r2SCAN run on ordered Zr0.5Ti0.5IrSb (Pm) finished: hole mass (at 2° from a) = 0.74 m_e, hole mass (at 2° from the normal to the ab plane) = 0.79 m_e, hole mass (along b) = 0.80 m_e
r2SCAN run on anorthite (CaAl2Si2O8) (P-1) finished: hole mass (at 11° from a) = 4.9 m_e, hole mass (at 30° from the normal to the ab plane) = 29 m_e, hole mass (at 28° from b) = 46 m_e
r2SCAN+U run on CaCo3O(PO4)3 (P2_1/m) finished: hole mass (along b) = 0.85 m_e
r2SCAN+rVV10 run on Ag2CdSnTe4 (I-42m) finished: hole mass (in the ab plane) = 0.42 m_e, hole mass (along c) = 0.47 m_e
r2SCAN+U run on Li3FeV(P2O7)2 (P1) finished: hole mass (along a) = 25 m_e
r2SCAN+rVV10 run on C16H14N2S3 (P-1) finished: hole mass (at 10° from [110]) = 6.9 m_e, hole mass (along [1−10]) = 10 m_e
r2SCAN+rVV10 run on CaAtBr (C2/m) finished: hole mass (along b) = 0.42 m_e, hole mass (at 5° from c) = 5.8 m_e, hole mass (at 5° from the normal to the bc plane) = 11 m_e
r2SCAN+rVV10 run on K2HfSe3 (C2/m) finished: hole mass (at 2° from a) = 0.43 m_e, hole mass (along b) = 1.2 m_e, hole mass (at 2° from the normal to the ab plane) = 6.7 m_e
r2SCAN+U run on BaFeNpO5 (C2/c) finished: hole mass (along b) = 6.3 m_e, hole mass (at 19° from the normal to the bc plane) = 8.3 m_e, hole mass (at 19° from c) = 25 m_e
r2SCAN+U run on BaMnFeF7 (P21/c) finished: hole mass (at 20° from [101]) = 18 m_e, hole mass (along b) = 24 m_e
r2SCAN+rVV10 run on C6H10F6N2Si (P2/c) finished: hole mass (at 2° from a) = 3.7 m_e, hole mass (at 2° from the normal to the ab plane) = 8.8 m_e
r2SCAN run on Li5Hf2F13 (C2/m) finished: hole mass (along b) = 1.5 m_e, hole mass (at 6° from [101]) = 28 m_e, hole mass (at 14° from [10−1]) = 44 m_e
r2SCAN+U run on CaLaMnNbO6 (Pc) finished: hole mass (at 10° from the normal to the bc plane) = 5.2 m_e
r2SCAN+rVV10 run on Rb2Li4BiSb (Pmm2) finished: hole mass (along a) = 0.17 m_e, hole mass (along b) = 0.75 m_e, hole mass (along c) = 13 m_e
r2SCAN run on Na2ZnAlF7 weberite finished: hole mass (along a) = 1.6 m_e, hole mass (along b) = 5.4 m_e, hole mass (along c) = 8.3 m_e
r2SCAN+U run on Zn2VO4 (C2/m) finished: hole mass (along b) = 1.1 m_e, hole mass (at 6° from a) = 3.3 m_e, hole mass (at 6° from the normal to the ab plane) = 13 m_e
r2SCAN run on K2Cu2GeS4 (P2/c) finished: hole mass (at 3° from c) = 1.8 m_e, hole mass (along b) = 2.3 m_e, hole mass (at 3° from the normal to the bc plane) = 14 m_e
r2SCAN run on LiRhTiO4 (Imma) finished: hole mass (along b) = 1.3 m_e, hole mass (along c) = 1.9 m_e, hole mass (along a) = 3.9 m_e
r2SCAN+rVV10 run on patrónite (VS4) finished: hole mass (at 28° from the normal to the bc plane) = 1.2 m_e, hole mass (at 28° from c) = 2.5 m_e, hole mass (along b) = 37 m_e
r2SCAN+rVV10 run on RuMo2Te4 (P-1) finished: hole mass (at 27° from b) = 0.24 m_e, hole mass (at 23° from [01−1]) = 0.40 m_e, hole mass (at 17° from the normal to the bc plane) = 2.2 m_e
r2SCAN+rVV10 run on BaAl2Te4 (Cccm) finished: hole mass (along b) = 0.69 m_e, hole mass (along a) = 0.85 m_e, hole mass (along c) = 1.1 m_e
r2SCAN+rVV10 run on C12H12AgK5N2O22S4 (P-1) finished: hole mass (at 19° from the normal to the ab plane) = 13 m_e, hole mass (at 31° from the normal to the bc plane) = 40 m_e
r2SCAN+U run on FeNb3(PO4)6 (R3) finished: hole mass (in the ab plane) = 15 m_e, hole mass (along c) = 5.5 m_e
r2SCAN+rVV10 run on Rb2TcCl5F (I4mm) finished: hole mass (in the ab plane) = 4.0 m_e, hole mass (along c) = 2.3 m_e
r2SCAN+rVV10 run on BaSe2 (I4_1/amd) finished: hole mass (in the ab plane) = 0.72 m_e, hole mass (along c) = 1.1 m_e
r2SCAN+U run on Ag4NiF6 (P4/mnc) finished: hole mass (in the ab plane) = 4.4 m_e, hole mass (along c) = 15 m_e
r2SCAN run on BiGaTeO6 (P-31c) finished: hole mass (in the ab plane) = 0.81 m_e, hole mass (along c) = 0.50 m_e
r2SCAN+U+rVV10 run on PbMnCl4 (I4_1/amd) finished: hole mass (in the ab plane) = 1.4 m_e, hole mass (along c) = 34 m_e
r2SCAN+rVV10 run on C22H16O (P-1) finished: hole mass (at 27° from a) = 2.2 m_e, hole mass (at 18° from [111]) = 4.0 m_e, hole mass (at 14° from b) = 12 m_e
r2SCAN run on TlTc(SO4)2 (R-3) finished: hole mass (in the ab plane) = 7.0 m_e, hole mass (along c) = 32 m_e
r2SCAN run on Ba2H3F (Pmc21) finished: hole mass (along a) = 1.7 m_e, hole mass (along c) = 5.6 m_e, hole mass (along b) = 8.6 m_e
r2SCAN+rVV10 run on CdHfCl6 (P-31c) finished: hole mass (in the ab plane) = 4.0 m_e, hole mass (along c) = 4.0 m_e